At the scalar-relativistic LDA level, an isolated pair of neutral In and Ba atoms (lowest electronic state found, classical scattering by the repulsive part of the potential, by centre-of-mass energy) (remark: not checked against measurements) shows a momentum-transfer cross section at 100 eV of 5.85 Å², a momentum-transfer cross section at 300 eV of 3.68 Å², a momentum-transfer cross section at 1000 eV of 2.09 Å² and a momentum-transfer cross section at 3000 eV of 1.12 Å².
According to transition-state theory on rev-vdW-DF2//r2SCAN+rVV10, the reaction RuO4 → RuO3* + O* on disordered RuO2 adlayer on Ru(0001) with surface OH coverage of 3.8 per nm² (model of native RuOx on Ru) (1.57 nm² cell, gas at 10 Pa) (remark: this method missed its lab check on sticking probabilities; a structure isn't fully relaxed; includes a rearrangement of the surface; its electronic state is in doubt; one patch of a glass that a learned potential made; the product can fall back, so it assumes a further step that takes 1 s; with estimated vibrations) has a common logarithm of the net per-site reaction rate in s⁻¹ at 150 °C, competition from other reactions ignored of -6.4, a common logarithm of the net per-site reaction rate in s⁻¹ at 250 °C, competition from other reactions ignored of -5.3, a common logarithm of the net per-site reaction rate in s⁻¹ at 350 °C, competition from other reactions ignored of -5.4 and a common logarithm of the net per-site reaction rate in s⁻¹ at 450 °C, competition from other reactions ignored of -6.6.